Simulation summary

With OFR2, we obtain for HfCrN (P4/nmm, No. 129) a volume of 11.6 Å³ per atom.